First-principles data

compound & space group & system & method & remark & E_vac − E_CBM [eV] & lab value \\
\hline
As2 Ba1 Ca1 Zn1(110) & Cmc2₁ & t_film = 4.2 Å & DFT (PBEsol) & - & 2.05 & - \\
Hf2TiS5Se & Cm & sheet, 2 layers & DFT-LDA & - & 5.80 & - \\
Lu2 Mo1 O6(101) & I4̄2m & t_film = 11.6 Å & DFT (r2SCAN) & - & 3.18 & - \\
Bi1 Ca1 Li1(100) & Pnma & t_film = 3.8 Å & DFT (r2SCAN) & - & 1.78 & - \\
F6 Ni1 Sn2 & P3̄ & freestanding sheet, 1 layer thick & TASK & - & 3.88 & - \\
Mg6S5Se & C2/m & (010) surface, 16.6 Å film & SCAN+rVV10 & - & 3.03 & - \\
Ga2TeS & C2/m & sheet, 1 layer & DFT-LDA & - & 4.35 & - \\
Pb1 Te2 Zn1 & R3m & freestanding sheet, N = 2 layers & rVV10 & doubtful & 4.64 & - \\
Cu1 Ga1 O1 S1(001) & P2₁/c & t_film = 5.9 Å & DFT-LDA & - & 3.95 & - \\
As3 Ga5 N1 P1(010) & Cm & t_film = 5.7 Å & SG4 & - & 4.54 & - \\
Al1 Ga1 S3(010) & Pnma & t_film = 3.6 Å & hybrid DFT (HSE06) & - & 3.49 & - \\
In1 S3 Sb1 & C2/m & freestanding sheet, N = 2 layers & HSE06+D3 & - & 4.38 & - \\
Ca1 O3 Sr2(101̄0) & P3̄m1 & t_film = 12.3 Å & optB86b-vdW & - & 2.43 & - \\
Br1 Cd1 F2 Tl1 & P4mm & freestanding sheet, 1 layer thick & hybrid DFT (HSE06) & doubtful & 1.61 & - \\
W2Se3Te & P2/m & sheet, 1 layer & TASK & doubtful & 3.59 & - \\
Cu1 La1 O3(110) & Pbcm & t_film = 7.6 Å & vdW-DF3-opt2 & - & 3.82 & - \\
Al1 As5 Ga4(010) & Cm & t_film = 8.1 Å & HSE06@PBE & - & 3.73 & - \\
SnPt3S4Se4 & Cm & sheet, 2 layers & DFT-LDA & doubtful & 5.30 & - \\
lithium azide (LiN₃) & - & (010) surface, t_film = 11.5 Å & DFT (PBEsol) & - & 2.12 & - \\
O6 Ra1 Sb2(112̄0) & P3̄1m & t_film = 8.0 Å & DFT (PBEsol) & - & 4.78 & - \\
corundum-type indium sesquioxide(112̄0) & R3̄c & t_film = 8.3 Å & DFT (r2SCAN) & - & 5.68 & In2O3 (Ia-3): electron affinity = 4.5 eV \\
Hg1 Mg1 S3 Zn1(100) & Imm2 & t_film = 7.9 Å & SCAN & - & 4.20 & - \\
Hf1 La2 Mg1 O6(112̄0) & R3̄ & t_film = 5.7 Å & hybrid DFT (HSE06) & - & 1.53 & - \\
S4 Sn1 Zr1 & C2/m & freestanding sheet, N = 2 layers & TASK & - & 5.08 & - \\
As2 B1 Ga1(112̄0) & P3m1 & t_film = 3.7 Å & DFT (r2SCAN) & - & 4.14 & - \\
Hf1 S1 Se3 Ti1 & Pm & freestanding sheet, N = 3 layers & HISS+SOC & doubtful: this k-mesh is coarse for a metal & 5.30 & - \\
KO3Br & R3m & (11-20) surface, 11.9 Å film & MS2 & - & 2.28 & - \\
Mg1 Te2 Zn1(110) & I4̄2d & t_film = 15.5 Å & DFT (PBEsol) & - & 3.47 & - \\
Al3 As3 Ga2 Sb2(100) & I4̄m2 & t_film = 8.3 Å & DFT (r2SCAN) & - & 4.04 & - \\
La2 S1 Te2(110) & Cmc2₁ & t_film = 8.7 Å & hybrid DFT (HSE06) & - & 3.55 & - \\
Ag2GaBO4 & I-4 & (100) surface, 4.8 Å film & DFT (r2SCAN) & - & 3.75 & - \\
Tl2Cu2GeTe4 & Fmm2 & (110) surface, 16.5 Å film & DFT (PBEsol) & - & 4.51 & - \\